Calculated properties

According to rev-vdW-DF2, an adatom of Cl on free-standing monolayer WS2 (2H) under 2% biaxial compression (remark: not checked against measurements) has a binding energy of the free neutral atom to the sheet (positive if bound) of 0.94 eV.